DFT results

Hf1 Sc2 Zn3 (space group P4/mmm); HSE06 (remark: without LO-TO splitting); highest phonon wavenumber at q = 0 (without LO–TO splitting) 216 cm⁻¹
Ru3 Ti4 (space group R-3); PBEsol (remark: without LO-TO splitting); highest phonon wavenumber at q = 0 (without LO–TO splitting) 320 cm⁻¹
PtCuGaAl (space group F-43m); PBEsol (remark: without LO-TO splitting); highest phonon wavenumber at q = 0 (without LO–TO splitting) 260 cm⁻¹
C16H6Cl2N4 (space group P21/c), at 4 GPa; rVV10 (remark: without LO-TO splitting); highest phonon wavenumber at q = 0 (without LO–TO splitting) 3152 cm⁻¹
As1 B5 P2 Sb2 (space group Imm2); PBEsol (remark: without LO-TO splitting); highest phonon wavenumber at q = 0 (without LO–TO splitting) 720 cm⁻¹
C3 Ta3 Ti1 W2 (space group P3m1); PBEsol (remark: without LO-TO splitting); highest phonon wavenumber at q = 0 (without LO–TO splitting) 687 cm⁻¹
Pd2CuSn4 (space group C2/m); MACE-MPA-0 (machine-learned potential) (remark: without LO-TO splitting); highest phonon wavenumber at q = 0 (without LO–TO splitting) 171 cm⁻¹
Mg2Ni8ZnAu (space group P-4m2); PET-OMat-S (machine-learned potential) (remark: without LO-TO splitting); highest phonon wavenumber at q = 0 (without LO–TO splitting) 374 cm⁻¹